Simulation summary

| crystal | case | theory | remark | ionization potential [eV] |
|---|---|---|---|---|
| MoTe2 (molybdenum ditelluride) | two-dimensional crystal, two layers, parallel, Te over a hollow | r²SCAN+rVV10 | doubtful | 4.99 |
| WS2 (tungsten disulfide) | two-dimensional crystal, two layers, parallel, S over S | r²SCAN+rVV10 | - | 5.71 |
| PbCl2 (lead chloride) | two-dimensional crystal, two layers, parallel, Cl over Cl | GGA-PBEsol | - | 7.38 |